Simulation summary

We ran HSE06 on Ta<sub>2</sub>W<sub>3</sub>S<sub>9</sub>Se (R3m, No. 160) and found that its density of states within about 0.4 eV of the Fermi level is 0.233 states/eV per atom.
When the Ba<sub>Sr</sub> defect (4-fold site) in Sr<sub>3</sub>Mg<sub>2</sub> (P4/mbm, No. 127) (substituted fraction x = 1/18) is calculated with AM05, the density of states within about 0.4 eV of the Fermi level is 1.054 states/eV per atom.